{"compound": "orthorhombic Hf0.5Zr0.5O2 sandwiched between W(001) electrodes", "system": "N on O's site (1.8 Å into the orthorhombic Hf0.5Zr0.5O2 from the electrode's outer plane that the polarization points away from; nearest its centre are N at 0.0 Å, W at 1.9 Å and Zr at 2.1 Å) in a stack", "method": "PBEsol on r2SCAN geometries", "remark": "atoms' shifts narrowly missed their lab check; one small model of the interface", "W 4f ΔBE due to the defect (initial state, single atom, r = 1.9 Å from the defect centre) [eV]": 0.06, "defect-induced ΔE_B(Zr 3d) (initial state, one atom 2.1 Å from the defect center, lower of 2 distinct values there) [eV]": -0.12, "defect-induced initial-state Zr 3d binding-energy shift for one atom 2.1 Å from the defect center (higher-valued of 2 site types at that distance) [eV]": 0.22, "defect-induced ΔE_B(O 1s) (initial state, one atom 2.8 Å from the defect center, lower of 2 distinct values there) [eV]": -0.06, "defect-induced initial-state O 1s binding-energy shift for one atom 2.8 Å from the defect center (higher-valued of 2 site types at that distance) [eV]": 0.29, "O 1s ΔBE due to the defect (initial state, single atom, r = 3.0 Å from the defect centre) [eV]": -0.01}